r2SCAN ΔSCF on r2SCAN+rVV10 geometries run on (101) surface of α-cristobalite SiO2 with a single-silanol density of 4.9 nm⁻², surface O atom (bonded to 2 Si, and to Ru of the adsorbate; 2.1 Å below the adsorbate-free surface's top heavy atom) beside the adsorbed product of the step O-Ru(C5H5)* + H2 → O-RuH* + CpH (earlier: RuCp2 binds at O-H and loses Cp as CpH), adsorbed at an areal density of 0.61/nm² (remark: its lab check passed, but had no case like this; the product may have lower forms) finished: binding energy Eb of the oxygen 1s level with respect to the vacuum level of the surface without adsorbates (calibrated to one measured line) = 537.89 eV, binding energy offset of the oxygen 1s photoemission peak from the substrate's own peak = -0.09 eV, initial-state contribution to the substrate-referenced oxygen 1s binding-energy shift = 0.24 eV, final-state contribution to the O 1s core-level shift relative to the substrate peak = -0.33 eV
r2SCAN with semicore states run on InGaZnO4 in the amorphous phase, Ga atom (bonded to 4 O at 1.83 to 1.93 Å) (the lower in coupling of 2 such), pristine structure from quench run 3 (remark: such values missed their lab check; a learned potential made the glass) finished: gallium-71 quadrupolar coupling C_Q = 11.9 MHz